DFT results

CaPb3/c-BN (110) by r2SCAN with HSE06 band edges (remark: this method failed its lab check) => electron injection barrier 1.97 eV, hole injection barrier 3.81 eV
Pm-3m ZrRu(110) on P213 RuSi(110) by r2SCAN+rVV10 => shortest interatomic distance across the interface 2.27 angstrom, interface dipole -1.01 eV